{"compound": "a-InGaZnO4 obtained at a quenching rate of 3 K ps⁻¹", "system": "In atom (bonded to 5 O; 3.90 Å from the defect) at an O vacancy holding two H (charge 0; as two H on metals; the missing O was bonded to 1 In, 1 Ga and 2 Zn; nearest metals Ga at 1.9 Å, Zn at 2.2 Å, In at 2.4 Å, Zn at 2.5 Å and Ga at 3.5 Å)", "method": "DFT (r2SCAN)", "remark": "such values missed their lab check, which had only other elements; a learned potential made the glass", "quadrupole coupling C_Q of ¹¹⁵In [MHz]": -222, "field-gradient asymmetry η": 0.82}